## beta-Co2P2O7(110), 10.0 Å thick film
LDA+U results
remark: doubtful: it includes the strain energy of another functional's geometry
surface energy: 0.83 J/m²

## TlBa2PCl2(11-20) (space group P-6m2), 4.4 Å thick film
WC results
remark: doubtful: it includes the strain energy of another functional's geometry
surface energy: 0.32 J/m²

## HfY5N6(010) (space group C2/m), 10.1 Å thick film
optB88-vdW results
remark: doubtful: it includes the strain energy of another functional's geometry
surface energy: 2.27 J/m²

## RuCo2Ni2Al5 (space group Cm), (11-20) surface, 8.1 Å film
PBEsol results
surface energy: 2.10 J/m²

## CuCdAlS3 (space group Cm), (010) surface, 3.8 Å film
HSE06 results
surface energy: 0.36 J/m²

## Cu4Mn3Ge2(10-10) (space group P-62m), 17.9 Å thick film
r2SCAN results
surface energy: 1.25 J/m²

## K3H2F(100) (space group Immm), 5.8 Å thick film
r²SCAN+rVV10 results
surface energy: 0.44 J/m²

## Nb2Cu3O8(010) (space group P-1), 9.6 Å thick film
HSE06 results
remark: not the ground state; doubtful: it includes the strain energy of another functional's geometry
surface energy: 2.48 J/m²

## In4AlP4Sb (space group Imm2), (100) surface, 8.4 Å film
r2SCAN results
surface energy: 0.65 J/m²

## SnRu2U2(100) (space group P4/mbm), 7.5 Å thick film
r2SCAN results
surface energy: 1.68 J/m²

## CuNi3Y2(10-10) (space group P6_3/mmc), 8.8 Å thick film
PBEsol results
surface energy: 1.51 J/m²

## Sc3Ir2Zn (space group P4/mmm), (110) surface, 4.5 Å film
HSE06 results
remark: doubtful: it includes the strain energy of another functional's geometry
surface energy: 1.56 J/m²

## HfRuSb (space group F-43m), (110) surface, 13.2 Å film
PET-OMat-S (machine-learned potential) results
surface energy: 1.26 J/m²

## AuCuF6 (space group P21/c), (010) surface, 11.0 Å film
LDA results
remark: doubtful: it includes the strain energy of another functional's geometry
surface energy: 0.93 J/m²

## Tl3Fr2I5(010) (space group C2/m), 10.1 Å thick film
PBEsol results
surface energy: 0.13 J/m²

## Zr5Ru (space group C2/m), (100) surface, 20.5 Å film
r2SCAN results
surface energy: 1.61 J/m²

## Sn3Y5(101) (space group I4/mcm), 13.5 Å thick film
PET-MAD-S 1.6 (machine-learned potential) results
surface energy: 1.01 J/m²

## Pt7Mg3(100) (space group C2/m), 6.9 Å thick film
r²SCAN+D3(BJ) results
surface energy: 1.98 J/m²

## ZnCa(11-20) (space group R-3m), 6.5 Å thick film
PBEsol results
surface energy: 0.79 J/m²

## vacancy-ordered double perovskite ZrCs2Cl6(111), 12.0 Å thick film
SevenNet-l3i5 (machine-learned potential) results
surface energy: 0.04 J/m²

## AlCr2C(11-20) (space group R3m), 7.0 Å thick film
HISS results
remark: doubtful: it includes the strain energy of another functional's geometry
surface energy: 0.26 J/m²

## ZnHg4CdS6(010) (space group Cm), 6.1 Å thick film
r2SCAN results
surface energy: 0.30 J/m²

## RuV2Ta(110) (space group F-43m), 6.5 Å thick film
r2SCAN results
surface energy: 2.95 J/m²

## BiNiO4(110) (space group I4_1md), 4.7 Å thick film
MACE-MPA-0 (machine-learned potential) results
surface energy: 0.54 J/m²

## MgZn2O3 (space group P-3m1), (11-20) surface, 4.5 Å film
PBEsol results
surface energy: 1.95 J/m²

## Nb2CuZn3 (space group P63/mmc), (10-10) surface, 13.0 Å film
MACE-MPA-0 (machine-learned potential) results
surface energy: 1.65 J/m²

## AlAu2Ti(110) (space group Fm-3m), 6.8 Å thick film
HSE06 results
remark: doubtful: it includes the strain energy of another functional's geometry
surface energy: 1.45 J/m²

## PdNb(110) (space group P4/mmm), 5.9 Å thick film
BLYP results
remark: doubtful: it includes the strain energy of another functional's geometry
surface energy: 1.48 J/m²

## CoSe2 (space group Fd-3m), (001) surface, 11.9 Å film
LDA results
remark: doubtful: it includes the strain energy of another functional's geometry
surface energy: 0.56 J/m²

## SnPb4Se2Te3(010) (space group C2/m), 6.7 Å thick film
HISS results
remark: doubtful: it includes the strain energy of another functional's geometry
surface energy: 0.48 J/m²

## Ru2MoTi3(110) (space group P4/mmm), 8.7 Å thick film
PBEsol results
surface energy: 2.74 J/m²

## AgScSe2(100) (space group P2_12_12_1), 9.9 Å thick film
r2SCAN results
surface energy: 0.56 J/m²